Simulation summary

a Si dangling bond (backed by two Si and one O) near the interface of SiO2 on Si0.75Ge0.25(001) strained to Si, 0.7 Å into the Si0.75Ge0.25 from interface 2, total charge +1, reaction: Si-H → bare Si + H in a nearby bond | HSE06 (remark: one path at one site in one model; this method missed its lab check) | energy of the transition state relative to the neutral passivated site alone and a hole at the valence edge of Si0.75Ge0.25: 2.57 eV | energy of the final state relative to the neutral passivated site alone and a hole at the valence edge of Si0.75Ge0.25: 1.83 eV